Computed values

DD-PBE0 on HSE06 geometries gives a substitutional silver impurity at the silicon site in α-quartz O<sub>2</sub>Si (space group P3<sub>2</sub>21, No. 154) (charge 0, spin 1/2, about C2 symmetry, nucleus: O with 1 Si at 1.61 Å and 1 Ag at 1.89 Å, 2.83 Å from the atom with the most spin, mean of 2 alike) (remark: HSE06, which gave the structure, may spread the hole too far) an isotropic ¹⁷O hyperfine constant A<sub>iso</sub> of -9.58 MHz, a ¹⁷O anisotropic HFCC A<sub>aniso</sub> (A∥ = A<sub>iso</sub> + 2A_aniso) of 11.6 MHz, a C<sub>Q</sub>(¹⁷O) of -7.63 MHz and a ∫(ρ↑ − ρ↓) dV over the atom's Voronoi cell of -0.056 electrons.
PBEsol on HSE06 geometries gives nitrogen in an interstitial position in corundum (Al<sub>2</sub>O<sub>3</sub>) (charge 0, spin 1/2, about C1 symmetry, nucleus: O with 4 Al at 1.86 to 1.99 Å, 2.52 Å from the atom with the most spin) an isotropic ¹⁷O hyperfine constant A<sub>iso</sub> of -4.21 MHz, a ¹⁷O anisotropic HFCC A<sub>aniso</sub> (A∥ = A<sub>iso</sub> + 2A_aniso) of -2.08 MHz, a C<sub>Q</sub>(¹⁷O) of 2.02 MHz and a ∫(ρ↑ − ρ↓) dV over the atom's Voronoi cell of 0.012 electrons.
r2SCAN on HSE06 geometries gives a substitutional aluminum impurity at the hafnium site adjacent to a substitutional nitrogen impurity at the oxygen site in m-HfO<sub>2</sub> (charge +3, spin 1/2, on the O site with 3 Hf at a mean 2.08 Å, about C1 symmetry, nucleus: O with 1 N at 1.30 Å and 2 Hf at 2.16 to 2.38 Å, 1.3 Å from the atom with the most spin) (remark: in a test radical the isotropic part was over 25% off the all-electron value) an isotropic ¹⁷O hyperfine constant A<sub>iso</sub> of -35.2 MHz and a ¹⁷O anisotropic HFCC A<sub>aniso</sub> (A∥ = A<sub>iso</sub> + 2A_aniso) of -41.5 MHz.
r2SCAN on HSE06 geometries gives a substitutional oxygen impurity at the carbon site adjacent to oxygen in an interstitial position in 4H-CSi (space group P6<sub>3</sub>mc, No. 186) (4H polytype, charge +1, spin 1/2, on the hexagonal site of C, about Cs symmetry, nucleus: O with 1 C at 1.43 Å and 1 Si at 1.59 Å, part of the defect, 2.39 Å from the atom with the most spin) (remark: this charge is never the stable one; in a test radical the isotropic part was over 25% off the all-electron value) an isotropic ¹⁷O hyperfine constant A<sub>iso</sub> of -36.5 MHz and a ¹⁷O anisotropic HFCC A<sub>aniso</sub> (A∥ = A<sub>iso</sub> + 2A_aniso) of -3.54 MHz.
hybrid DFT (HSE06) predicts that a vacancy of Ga in InGaZnO4 (space group P2/m) (Ga and Zn ordered in rows, charge -2, spin 1/2, about Cs symmetry, nucleus: O with 2 Ga at 1.91 Å and 1 Zn at 1.99 Å, 2.59 Å from the atom with the most spin, mean of 2 alike) (remark: this charge is never the stable one; a lower, rearranged state exists; the state is in doubt) has an isotropic ¹⁷O hyperfine constant A<sub>iso</sub> of -7.18 MHz, a ¹⁷O anisotropic HFCC A<sub>aniso</sub> (A∥ = A<sub>iso</sub> + 2A_aniso) of -6.95 MHz, a C<sub>Q</sub>(¹⁷O) of 4.87 MHz, an asymmetry parameter η of 0.62, a ∫(ρ↑ − ρ↓) dV over the atom's Voronoi cell of 0.035 electrons and a PAW-sphere s spin population of the atom of 0.001 electrons.
DD-PBE0 on HSE06 geometries predicts that a substitutional copper impurity at the titanium site in anatase O<sub>2</sub>Ti (charge +1, spin 2, about Cs symmetry, nucleus: O with 3 Ti at 1.90 to 2.04 Å, 3.87 Å from the atom with the most spin, mean of 2 alike) (remark: a lower, rearranged state exists) has an isotropic ¹⁷O hyperfine constant A<sub>iso</sub> of -2.75 MHz, a ¹⁷O anisotropic HFCC A<sub>aniso</sub> (A∥ = A<sub>iso</sub> + 2A_aniso) of -2.31 MHz, a C<sub>Q</sub>(¹⁷O) of 1.36 MHz and a ∫(ρ↑ − ρ↓) dV over the atom's Voronoi cell of 0.060 electrons.
r2SCAN on HSE06 geometries gives a substitutional gold impurity at the zinc site in wurtzite OZn (charge 0, spin 1/2, about Cs symmetry, nucleus: O with 4 Zn at 1.97 to 2.00 Å, 5.31 Å from the atom with the most spin) (remark: rough, as it's sensitive to the k-mesh; in a test radical the isotropic part was over 25% off the all-electron value) an isotropic ¹⁷O hyperfine constant A<sub>iso</sub> of -5.35 MHz and a ¹⁷O anisotropic HFCC A<sub>aniso</sub> (A∥ = A<sub>iso</sub> + 2A_aniso) of -1.82 MHz.
hybrid DFT (HSE06) gives a substitutional aluminum impurity at the titanium site in tetragonal O<sub>3</sub>SrTi (charge +1, spin 1, about C1 symmetry, nucleus: O with 2 Ti at 1.96 Å and 2 Sr at 2.62 to 2.71 Å, 2.71 Å from the atom with the most spin, mean of 2 alike) (remark: some of the distortion may be the host's own) an isotropic ¹⁷O hyperfine constant A<sub>iso</sub> of -4.80 MHz, a ¹⁷O anisotropic HFCC A<sub>aniso</sub> (A∥ = A<sub>iso</sub> + 2A_aniso) of -5.14 MHz, a C<sub>Q</sub>(¹⁷O) of -1.59 MHz, an asymmetry parameter η of 0.82, a ∫(ρ↑ − ρ↓) dV over the atom's Voronoi cell of 0.059 electrons and a PAW-sphere s spin population of the atom of 0.002 electrons.